Simulation summary

Formula & Space group & System & Method & Remark & Quadrupole coupling constant e²qQ/h for ⁵¹V [MHz] \\
\hline
4H-SiC & P63mc & Be on Si's site next to vanadium (V, which isn't a vacancy) on Si's site, 4H polytype, charge 0, spin 1/2, on the hexagonal site of Si and the quasi-cubic site of Si, about C1 symmetry, nucleus: V with 4 C at 1.85 to 1.97 Å, part of the defect, 4.45 Å from the atom with the most spin & PBEsol on HSE06 geometries & not checked against measurements & -3.78 \\
AlN & - & vanadium atom occupying an Al lattice site, charge +1, spin 1/2, about Cs symmetry, nucleus: V with 4 N at 1.87 to 1.91 Å, part of the defect and with the most spin & DD-PBE0 on HSE06 geometries & not checked against measurements; sensitive to the k-mesh & -8.48 \\